* Si0.5Ge0.5(100)-(2×1), with one H on each dimer atom, reaction Si-H* + Si2H6 → Si-SiH2(SiH3)* + H2, 1.22 nm² cell, gas at 10 Pa: transition-state theory on HSE06-D3(BJ)//r2SCAN+rVV10 (remark: r2SCAN+rVV10 missed its lab check on sticking probabilities; one random arrangement of the alloy; other bonds change too; with estimated vibrations) log10 of the forward rate constant from the adsorbed state (s⁻¹) at 250 °C -8.2
* clean (100) surface of TiN, reaction Ru(chd)(CO)3 → Ru(chd)(CO)2* + CO* (Ru(chd)(CO)3 = tricarbonyl(1,3-cyclohexadiene)ruthenium) at a full inhibitor layer of butylphosphonic acid (bound by BuPO3H2 → PC4H10O3* + ½ H2; 5.6 per nm²), less one molecule per cell,, at a gas pressure of 10 Pa, in a 1.78 nm² simulation cell: transition-state theory on rev-vdW-DF2//r2SCAN+rVV10 (remark: not checked against measurements; from a constrained structure, not a true saddle; with estimated vibrations) log10 of the forward rate constant from the adsorbed state (s⁻¹) at 250 °C -34.0